Compound & Space group & Theory & E_f [eV atom⁻¹] \\
\hline
SrCu₂SiSe₄ & #23 & r²SCAN & -0.84 \\
PbS₃ & #11 & r2SCAN+rVV10 & -0.25 \\